Simulation summary

With PBEsol on rescaled r2SCAN geometries, we obtain for a self-supporting film (orientation (110), thickness 0.76 nm) of cubic copper (Fm-3m) (6 atomic planes, ordered array of 5.5 O adatoms per nm² on the upper surface, at 300 K, current flow in the [1-10] direction) (remark: not checked against measurements) a conductance per unit width in the ballistic limit of 7.20 G₀/nm, a ballistic conductance normalised to cross-sectional area of 0.738 ×10¹⁵ S/m², a ratio of ballistic conductance per cross-sectional area to that of the bulk of 0.623, a conductivity relative to bulk at the same constant relaxation time of 0.355 and a G_bal/G_bal,clean along the same crystal direction of 0.548.
With r2SCAN+rVV10, we obtain for SiMe3Cl adsorbed on amorphous Si3N4 with 4.3 NH2 and 4.3 NH per nm² (undissociated, 0.86 molecules/nm²) (remark: not checked against measurements; one small patch, and a learned potential made the glass; the surface is metastable, as it has a lower form) an E_ads (negative for stable adsorption) of -0.53 eV.